Calculated properties

HSE06 run on Cd4HgSe5TeZn [Cm], +1.5% uniaxial strain parallel to [001] finished: mean atomic volume = 29.2 Å3/atom
r2SCAN+SOC run on AsP2Sb3Sc6 [C2/m], (010) plane strained biaxially by -0.5% finished: computed E_gap = 0.00 eV
HSE06 run on BiO3Sc [Cc] finished: computed minimum vertical band gap = 3.937 eV
GAM run on Al3Co3Nb2 [P4mm] finished: mean density of states in a window of roughly ±0.2 eV centred on EF = 0.765 states/eV per atom